Calculated properties

HSE06+D3 gives ClF·HF (P2_1) a strength of the strongest infrared line in HSE06 of 1786 km/mol per formula unit, a strength per volume of all the infrared lines in HSE06 of 39.18 km/mol per Å³ and a share of the strongest infrared line in the strength of all, in HSE06 of 64 %.